According to HSE06, Tl₂In₃I₅ (C2/m) has a theoretical band gap of 1.86 eV.

At the r2SCAN level, PdZr₂S₄ (Cm) shows a hole mass (at 11° from c) of 0.59 m_e, a hole mass (at 11° from the normal to the bc plane) of 1.2 m_e and a hole mass (along b) of 1.5 m_e.

According to r2SCAN, LaNiRhGe2 (I-4m2) has an interband ε2 (0.5 eV) of 46, an interband ε2 (0.75 eV) of 30, an interband ε2 (1 eV) of 22, an interband ε2 (1.25 eV) of 16, an interband ε2 (1.5 eV) of 14 and an interband ε2 (2 eV) of 14.

At the r2SCAN level, SrTiO₃ (P4mm) shows a hole mass (in the ab plane) of 1.3 m_e and a hole mass (along c) of 4.2 m_e.

According to r2SCAN, CaYRu4 (F-43m) has an interband ε2 (0.5 eV) of 50, an interband ε2 (0.75 eV) of 52, an interband ε2 (1 eV) of 54, an interband ε2 (1.25 eV) of 57, an interband ε2 (1.5 eV) of 53 and an interband ε2 (2 eV) of 28.

According to r2SCAN, La(CN₂)Cl (P2₁/m) has an electron density of states mass of 3.5 m_e, an effective density of conduction states at 300 K of 1.6e+20 per cm³, a distance to the next conduction band of 0.16 eV, a hole mass of 4.2 m_e, a hole density of states mass of 10 m_e and an effective density of valence states at 300 K of 8.5e+20 per cm³.

At the r2SCAN level, the 193Ir Mössbauer spectrum of NiIr5 (Cmmm) shows a mean isomer shift against Ir metal of 0.23 mm/s.

According to r2SCAN, SrCu₂OSe (Cmcm) has an absorption of a small sphere in water (400 to 700 nm) of 8.0 μm²/μm³ and an absorption of a small sphere in water (700 to 1350 nm) of 2.5 μm²/μm³.